First-principles data

compound  case  functional  remark  Ti contribution to the conduction band minimum [%]  CBM spin splitting (minority − majority) [eV]
Zn2SnO4 (P4122) with Ti/(Ti+Zn) = 3.12% (7.7×10²⁰ cm⁻³)  periodically repeated neutral dopants, site with 6 O neighbors, r2SCAN lattice constants of the pristine host, no SOC  TASK on r2SCAN geometries  not checked against measurements  6.9  0.032